{"compound": "HfAu", "space_group": "#129", "method": "WC", "density of states within about 0.2 eV of the Fermi level [states/eV per atom]": 0.506, "mean Fermi velocity [10⁵ m/s]": 4.968}
{"compound": "Zr6WPt", "space_group": "#139", "system": "at 4.5 GPa", "method": "vdW-DF-cx", "density of states within about 0.2 eV of the Fermi level [states/eV per atom]": 1.045}